First-principles data

Task: estimate the rSCAN result for RuRh3 in Pmmm (remark: doubtful).
Answer: mean Fermi speed 4.554 10⁵ m/s

Task: estimate the PET-MAD-S 1.6 (machine-learned potential) result for LiAl2S3I in Cm (remark: without LO-TO splitting).
Answer: highest-frequency Γ mode without LO–TO splitting 463 cm-1

Q: What does LDA give for Cs3RbO4 in C2?
A: The formation energy from the elements is -1.21 eV/atom.

Task: estimate the PET-OMat-S (machine-learned potential) result for calcium dioxide in C2/c.
Answer: average lattice thermal conductivity at 300 K 9.109 W m⁻¹ K⁻¹ and directionally averaged lattice thermal conductivity at 300 K without isotope scattering 9.226 W m⁻¹ K⁻¹

Task: estimate the SOGGA result for platinum in R-3m.
Answer: DOS within ~0.2 eV of EF 1.819 states/eV per atom and mean Fermi speed 3.509 10⁵ m/s

Task: estimate the PET-OMat-S (machine-learned potential) result for In3AlN3As in Cm (on the lattice of In3AlN3P).
Answer: lowest optical-branch frequency at the BZ center (negative for an imaginary mode) 85.86 cm-1

Task: estimate the rVV10 result for Lu2PbCl2 in R-3m.
Answer: formation energy from the elements -1.32 eV/atom

Q: What does r2SCAN+D3(BJ) give for CuAuS4Cl2 in C2?
A: The formation energy from the elements is -0.31 eV/atom.

Task: estimate the PET-OMAD-S (machine-learned potential) result for RbNa2YCl6 in R3.
Answer: formation energy from the elements -2.08 eV/atom

Q: What does MS-B86bl give for YScSi2 in Amm2?
A: The formation energy from the elements is -0.80 eV/atom.

Q: What does optB88-vdW give for CdAt2 in R-3m?
A: The elastic tensor component C33 is 20.96 GPa, the elastic tensor component C44 is 4.73 GPa and the VRH Poisson's ratio is 0.301.

Q: What does LDA give for KNaPH in P3m1?
A: The formation energy from the elements is -0.39 eV/atom.

Task: estimate the PBE0 result for SiN2 in Pa-3 (+2.4% biaxial strain in the (001) plane, other dimensions held).
Answer: calculated energy gap 7.12 eV

Task: estimate the HSE06 result for SrCo2Ge2 in I4/mmm.
Answer: formation energy from the elements -0.20 eV/atom

Q: What does optB88-vdW give for dinickel germanide in P-62m?
A: The calculated energy gap is 0.00 eV.

Task: estimate the MS0 result for LaLuV2O8 in I-4m2.
Answer: atomic volume 14.0 Å^3/atom

Q: What does PBEsol+SOC give for CoAgNi4Ga2 in I4/mmm?
A: The net spin moment is 0.24 μ_B/atom.

Q: What does r²SCAN give for Si4C3Ge in I-42m (uniaxially strained by -0.5% along [110])?
A: The E(ε) − E(0) is 0.352 meV/atom and the σ (uniaxial, tension positive) is -1.746 GPa.

Q: What does MS2 give for LuRu2Ga2B in P4/mmm?
A: The atomic volume is 15.1 Å^3/atom.

Q: What does r²SCAN give for Y2SbSe in C2/m?
A: The DOS within ~0.4 eV of EF is 0.373 states/eV per atom and the max. Γ phonon freq. (computed cell) is 206.3 cm-1.

Q: What does r²SCAN give for TiCoGe in P-62m ((0001)-plane biaxial strain: +3.6%, cell clamped out of plane) (remark: doubtful: the cells may be in different spin or electronic states, so their differences needn't come from the stated change)?
A: The net spin moment is 0.45 μ_B/atom.

Task: estimate the PBEsol result for Gd2Ni2GeSi in P-6m2.
Answer: elastic tensor component C12 101.6 GPa, elastic tensor component C13 94.16 GPa, elastic tensor component C33 74.07 GPa, elastic tensor component C44 51.65 GPa, VRH Poisson's ratio 0.358 and longitudinal acoustic velocity (polycrystalline average) 3.849 km/s

Task: estimate the HSE06 result for Ge3S5Se in Cm (biaxially strained by +3% in the (001) plane).
Answer: calculated Eg^dir 1.020 eV

Task: estimate the HSE06 result for InSbO2 in P6_3/mmc.
Answer: DOS within ~0.2 eV of EF 0.139 states/eV per atom